With DFT-HSE06, we obtain for triclinic Cs₂Sb₂SeTe₃ (space group P1) a calculated minimum direct band gap of 2.046 eV.
Calculations on cubic InPdRuCd (space group F4̄3m) (on the lattice of MgRuPdIn) with DFT-PBEsol yield a calculated VBM–CBM gap of 0.0 eV.